Ga4Cl7 [R-3m]; GGA-PBEsol; heat of formation -0.9 eV per atom
Cd6SeS2Te3 [P31m]; GGA-PBEsol; heat of formation -0.5 eV per atom
Ta3SbS10 [P4mm]; GGA-PBE; heat of formation -0.3 eV per atom
AgNa7O4 [R-3m]; PBE+D3(BJ) (remark: doubtful: it includes the strain energy of another functional's geometry); heat of formation -0.9 eV per atom